First-principles data

BaSr3Au4Sn4 [C2/m] was studied in GGA-PBEsol (remark: doubtful: the cell and its end members may not have kept one structure), where its energy of mixing from BaAuSn and SrAuSn in the P63/mmc structure equals -2.353 meV/atom.